formula  space group  theory  magnetic moment [μB/atom]
NaBaBi  P-62m  r2SCAN+rVV10  0.0
Na4Pt3  P4/mmm  DFT (PBEsol)  0.0
Th4PdZn  I422  r2SCAN meta-GGA  0.0
Re2Cu8Al5  P-3m1  r2SCAN+rVV10  0.0
Li3PH(BH4)  P1  r2SCAN+rVV10  0.0
W2Si  I4/mcm  r2SCAN meta-GGA  0.0
Mg2SbI  I-42d  DFT (PBEsol)  0.0
Rb2SrGeSe4  P2_12_12  r2SCAN meta-GGA  0.0